First-principles data

KO₃Cl, (010)-oriented film, approximately 8 Å thick, with S on the outermost O sites by GGA-PBEsol -> calculated E_g (direct) 3.408 eV
orthorhombic Na₂SeO₄ (Fddd), neutral Se-site vacancy, 28-atom host supercell by r²SCAN -> net spin magnetization integrated over the cell 6 μB
cubic Ru₂FeSn (Fm3̄m), (1 1 0) slab, t_film = 4.3 Å by GGA-PBEsol -> density of states N(E) averaged over approximately E_F ± 0.2 eV 1.432 states/eV per atom, electron spin polarization in an energy window around E_F 19.47 %, maximum spin magnetic moment on a single atom 2.529 μB
H-phase Ti₂AlN, (112̄0) slab, t_film = 7.4 Å by GGA-PBEsol -> nearest-neighbor distance averaged over all atoms 2.186 Å, film thickness (nucleus to nucleus) 5.851 Å, shortest interatomic distance d_min 1.930 Å
PdNiSi2 (P21/m), (010) surface, 6.8 Å film by DFT-LDA -> work function φ 4.88 eV
orthorhombic CrNbSe₄ (Pmn2₁), atomically thin sheet, 1 monolayer by HSE (remark: doubtful: this k-mesh is coarse for a metal) -> work function φ 5.59 eV
clinocervantite (SbO₂), (0 0 1) slab, t_film = 3.9 Å by PBE+rVV10L (remark: doubtful: it includes the strain energy of another functional's geometry) -> surface energy 1.00 J m⁻²
Cd2Sn2AsP3 (C2), Se substituting for P (site 1 of 2), 8.33% Se by PBEsol+D3 -> calculated HOMO-LUMO energy gap ΔE_HL 0.000 eV